DFT results

Compound, Space group, Functional, Result
Cu2Au4Zn3, C2/m, DFT (r2SCAN), enthalpy of formation -0.2 eV/atom
CsMg2In2Cl7, R32, r²SCAN+rVV10, electron effective mass 1.10 m_e
Ni4BP, C2/c, DFT (r2SCAN), EFG Vzz (B) 0.82 ×10²¹ V/m²; (Vxx − Vyy)/Vzz at the B site 0.29; absolute value of eQV_zz/h at the boron nucleus 0.805 MHz; maximum boron nuclear quadrupole resonance (NQR) frequency 0.408 MHz; EFG Vzz (P) 3.86 ×10²¹ V/m²; (Vxx − Vyy)/Vzz at the P site 0.44
Sr2La2MgMnO8, P4/mmm, r²SCAN+U, E_above_hull 78 meV atom⁻¹; theoretical density 5.97 g/cm³
Y2RuAg, P4/mmm, DFT (r2SCAN), real part of the dielectric function at 633 nm -2.8; imaginary dielectric function ε2(633 nm) 14
K5YbMo4O16, C2/c, DFT (r2SCAN), E_above_hull 0.0 meV atom⁻¹; cohesive energy per atom 5.26 eV/atom; theoretical density 3.88 g/cm³; formation enthalpy with spin-orbit coupling -2.405 eV/atom
Na5OsO6, C2/m, DFT (r2SCAN), C11 127 GPa; C12 39.9 GPa; C13 30.8 GPa; C22 134 GPa; C23 28.7 GPa; C33 136 GPa
KBiP2S6, P2_1, DFT (r2SCAN), average Bader volume per K atom 21.8 Å3; average Bader volume per Bi atom 22.4 Å3; average Bader volume per P atom 11.0 Å3; average Bader volume per S atom 30.8 Å3